DFT results

compound, symmetry, functional, remark, excess enthalpy over a mechanical mixture of Fm-3m CsCl and Fm-3m RbCl [meV atom⁻¹]
cubic Cs3RbCl4, No. 221, DFT-HSE06, doubtful: it includes the strain energy of another functional's geometry, 8.268